DFT results

MoCrAl [I4mm], (110) surface, 4.4 Å film
functional: r²SCAN
remark: doubtful
WF: 4.81 eV

titanium monosilicide(010) surface [Cmmm], d_slab = 10.5 Å
functional: r²SCAN
WF: 3.62 eV